1. Ca2BiS [R-3m], (11-20)-oriented surface, 6.0 Å thin film: optPBE-vdW WF 2.74 eV
2. VMo2 [Cmcm], (110)-oriented surface, 12.0 Å thin film: GAM WF 3.60 eV